DFT results

compound; method; remark; result
a single Na adatom on bare α-quartz SiO2(0001), closed by siloxane bridges; r2SCAN+rVV10; -; "nearest-neighbor O distance at the lowest-energy site 2.57 Å; height h at the preferred adsorption site, above the top atom of the clean surface 1.76 Å; q_Bader at the most stable adsorption site 0.34 e; absolute Hirshfeld spin moment of the adatom at its most stable site 0.60 Bohr magnetons"
Fe_1 on bare monoclinic HfO₂(1̄11); r2SCAN+rVV10; functionals disagree on its spin; "d_min(adatom–O) at the saddle point of the lowest-energy hopping path 1.98 Å; adatom height at the transition state of the easiest hop, relative to the clean surface's outermost atom 1.09 Å; net atomic charge from Bader analysis at the saddle of the easiest hop 0.21 e; unsigned Hirshfeld spin moment of the adatom in the transition state for the easiest hop 3.96 Bohr magnetons"
Al_1 on bare monoclinic ZrO₂(1̄11); r2SCAN+rVV10; -; "d_min(adatom–O) at the saddle point of the lowest-energy hopping path 2.04 Å; adatom height at the transition state of the easiest hop, relative to the clean surface's outermost atom 0.85 Å; net atomic charge from Bader analysis at the saddle of the easiest hop 0.55 e; unsigned Hirshfeld spin moment of the adatom in the transition state for the easiest hop 0.29 Bohr magnetons"